Computed values

compound  space group  system  method  remark  result
Ni2B  Fddd  slab: large  r2SCAN  -  energy of nitrogen adsorption with the regularized-restored SCAN (r²SCAN) functional -0.62 eV; energy of oxygen adsorption with the regularized-restored SCAN (r²SCAN) functional -0.65 eV; E_ads(N) − E_ads(O) (r2SCAN) 0.03 eV
Tc3Ge(10-10) slab  P63/mmc  slab: large  r2SCAN  -  energy of nitrogen adsorption with the regularized-restored SCAN (r²SCAN) functional -1.22 eV; energy of oxygen adsorption with the regularized-restored SCAN (r²SCAN) functional -1.02 eV; E_ads(N) − E_ads(O) (r2SCAN) -0.20 eV
MgMoB4  Pbam  -  r2SCAN  −1.37 eV on another face  energy of nitrogen adsorption with the regularized-restored SCAN (r²SCAN) functional -1.76 eV
Tc3P(1 1 0) slab  I-4  slab: large  r2SCAN  -  energy of nitrogen adsorption with the regularized-restored SCAN (r²SCAN) functional -0.13 eV; energy of oxygen adsorption with the regularized-restored SCAN (r²SCAN) functional -0.25 eV; E_ads(N) − E_ads(O) (r2SCAN) 0.12 eV
LuNi3Cu2  R3m  slab: large  r2SCAN  −0.36 eV on another face  energy of nitrogen adsorption with the regularized-restored SCAN (r²SCAN) functional -1.10 eV
Mo2Os2N  P63/mmc  (0001) surface, slab: large  r2SCAN  -  energy of nitrogen adsorption with the regularized-restored SCAN (r²SCAN) functional -1.36 eV; energy of oxygen adsorption with the regularized-restored SCAN (r²SCAN) functional -0.59 eV; E_ads(N) − E_ads(O) (r2SCAN) -0.77 eV
Ba3PbO  Imma  -  r2SCAN  +0.06 eV and +0.08 eV on other faces  energy of nitrogen adsorption with the regularized-restored SCAN (r²SCAN) functional 0.32 eV
Sc4SiTe4  I4/m  (001) surface, slab: large  r2SCAN  -  energy of nitrogen adsorption with the regularized-restored SCAN (r²SCAN) functional -1.11 eV
Mn2Ru3Si(0 1 0) slab  Immm  slab: large  r2SCAN  -  energy of nitrogen adsorption with the regularized-restored SCAN (r²SCAN) functional -1.06 eV; energy of oxygen adsorption with the regularized-restored SCAN (r²SCAN) functional -0.48 eV; E_ads(N) − E_ads(O) (r2SCAN) -0.58 eV
MnFeAl2(1 1 2) slab  I4/mmm  slab: large  r2SCAN  -  energy of nitrogen adsorption with the regularized-restored SCAN (r²SCAN) functional -0.30 eV; energy of oxygen adsorption with the regularized-restored SCAN (r²SCAN) functional -1.37 eV; E_ads(N) − E_ads(O) (r2SCAN) 1.07 eV
IrPt(1 0 2) slab  P4/nmm  slab: large  r2SCAN  -  energy of nitrogen adsorption with the regularized-restored SCAN (r²SCAN) functional -0.26 eV; energy of oxygen adsorption with the regularized-restored SCAN (r²SCAN) functional 0.61 eV; E_ads(N) − E_ads(O) (r2SCAN) -0.87 eV